First-principles data

When the aqueous cleavage of the Si-N bond of Si(OH)3-N(CH3)SiH3 (a cluster model of SiCN) by H3PO4 (3 further explicit waters, etchant at 1 mol/L, associative path) is calculated with ωB97M-V/SMD//B3LYP-D4 (remark: this method missed its lab check; ωB97M-V's Si-N barriers are far below those from measured etch rates), the gas-phase electronic component of the free-energy barrier at 25 °C is -119.5 kJ/mol, the ΔΔG‡_solv (continuum model, 25 °C) is 71.0 kJ/mol, the ΔZPVE term in ΔG‡ (25 °C) is 17.6 kJ/mol, the ΔH_therm contribution to ΔG‡(25 °C) is -5.8 kJ/mol and the entropic component of the activation free energy (−TΔS, 25 °C) is 68.3 kJ/mol.

We ran ωB97M-V/SMD//B3LYP-D4 on Si–N bond cleavage in Si(CH₃)(OH)₂-NHSiH₃ (a cluster model of SiCN) by H₂F₃⁻ in aqueous solution (3 further explicit waters, etchant at 1 mol/L, associative path) (remark: this method missed its lab check; ωB97M-V's Si-N barriers are far below those from measured etch rates) and found that its gas-phase electronic component of the free-energy barrier at 25 °C is -48.7 kJ/mol, its ΔΔG‡_solv (continuum model, 25 °C) is 23.1 kJ/mol, its ΔZPVE term in ΔG‡ (25 °C) is 18.8 kJ/mol, its ΔH_therm contribution to ΔG‡(25 °C) is -1.1 kJ/mol and its entropic component of the activation free energy (−TΔS, 25 °C) is 59.8 kJ/mol.